DFT results

Compound; Space group; System; Method; Remark; Result
Sc3S4; Cmmm; P substituting for S (4-fold site), 6.25% P; DFT (PBEsol); -; DOS near E_F (about ±0.4 eV) 0.226 states/eV per atom
HP3-SiS2; -; point defect Mg_Si, site fraction 1/8; mTASK; -; "total spin moment per cell 1.991 μ_B; maximum spin magnetic moment on a single atom 0.235 μ_B"
monoclinic LaCoC; P2_1/c; -; r2SCAN meta-GGA; -; "lattice constant a 5.333 Å; lattice parameter b 6.250 Å; unit cell dimension c 6.501 Å; theoretical density 7.457 g/cm^3; mean NN distance 2.185 Å; angle between the a and c axes of the conventional cell 120.4 deg"
ilmenite-type NaMnCl3; -; (0001) slab, 12.3 Å thick film; HSE06 hybrid DFT; -; surface energy per unit area 0.10 J/m^2
rhombohedral BaLaTe2; R-3m; -; r2SCAN+SOC; doubtful; DOS near E_F (about ±0.4 eV) 0.497 states/eV per atom
alpha-FeSi2; -; (001) slab, 20.4 Å thick film; r2SCAN meta-GGA; -; DOS near E_F (about ±0.2 eV) 0.379 states/eV per atom
tetragonal V5Sb4; I4/m; (110) slab, 6.9 Å thick film; r2SCAN meta-GGA; -; DOS near E_F (about ±0.2 eV) 0.602 states/eV per atom
cubic Rb2KCoH6; Fm-3m; point defect H_i^0, vs. pure elements, 40 atoms/cell; DFT-LDA; doubtful: it includes the strain energy of another functional's geometry; E_f 0.71 eV